| Formula | Symmetry | Case | Method | Result |
|---|---|---|---|---|
| intermetallic UCoNi | Imma | - | DFT (r2SCAN) | calculated density 13.99 g/cm³; E_compound − E_competing phases 55 meV atom⁻¹; density of states at the Fermi level 0.88 per eV per atom |
| CdZn3O4 (cadmium zinc oxide) | I-42m | (110) slab | DFT (r2SCAN) | γ_surf 1.06 J m-2 |